{"compound": "rhombohedral Ag₃Cu₁₂NaO₈", "space_group": "R3̄m, rhombohedral", "system": "(0001) face", "method": "r²SCAN+U", "surface energy per unit area [J/m2]": 0.5}
{"compound": "Lu2O2(O2)", "space_group": "P21/c", "method": "r2SCAN", "net magnetic moment μ [Bohr magnetons per atom]": 0.0}
{"compound": "rhombohedral Cu₃SbTe₃W", "space_group": "R3m, rhombohedral", "method": "HSE06", "calculated energy gap [eV]": 0.9}
{"compound": "Ag2CuAsS4", "space_group": "I-4", "method": "r2SCAN", "max. principal κL (300 K, BTE, r2SCAN) [W m⁻¹ K⁻¹]": 0.50}